Simulation summary

| Crystal | Symmetry | Case | Method | Remark | Result |
|---|---|---|---|---|---|
| RuIrS4 | P21/c | - | revTPSS | - | theoretical band gap 0.00 eV |
| Bi4Cu3La3 | I-43d | bismuth-site arsenic, on 1 of 16 sublattice sites | HSE06 | - | substitution energy -0.30 eV |
| CoGaMnPt | F-43m | (110)-oriented surface, thickness t = 8.4 Å | HSE06 | doubtful: it includes the strain energy of another functional's geometry | surface energy 1.66 J/m² |
| Mg2RhNiSb2 | Ibam | (010) surface, 12.4 Å film | HISS | - | density of states within about 0.2 eV of the Fermi level 0.342 states/eV per atom |
| CuIr2Zn5 | I4/mmm | zinc-site indium (next to 2 Cu, 4 Ir and 6 Zn), on 1 of 20 sublattice sites | PBEsol | - | density of states within about 0.4 eV of the Fermi level 0.368 states/eV per atom |
| CuRuZn2 | C2/m | neutral antisite zinc on the copper sublattice, 36-atom cell, μi = μi(pure element) | r2SCAN | - | defect formation energy 0.08 eV |
| AlAu4 | Cmmm | (010)-oriented surface, thickness t = 14.6 Å | PBEsol | - | work function 5.19 eV |
| Ba8GeP8Sn3 | P1 | - | PET-MAD-S 1.6 (machine-learned potential) | - | energy of formation -1.01 eV per atom |
| AlO4W | C2/m | aluminum-site cobalt, 25% Co-doped | HSE06 | doubtful: the moment doesn't fit the electron count, so bands are partly filled on this k-mesh | theoretical widest gap near the Fermi level 0.833 eV; theoretical gap between filled and empty levels 0.000 eV; net spin moment of the cell 1 μB; largest spin moment on one atom 0.731 μB |
| BaRhCu2 | R3m | Cs substituting for Ba, 1 in 8 | r²SCAN+D3(BJ)-ATM | - | density of states within about 0.4 eV of the Fermi level 0.514 states/eV per atom |
| CdMg3O7Zn3 | Cm | neutral missing oxygen atom (site 4 of 7), 28-atom cell, μi = μi(pure element) | vdW-DF2 | doubtful: it includes the strain energy of another functional's geometry | defect formation energy 3.16 eV |
| ClH3K2Pd | Amm2 | - | PBEsol+DMFT | - | theoretical band gap 2.94 eV |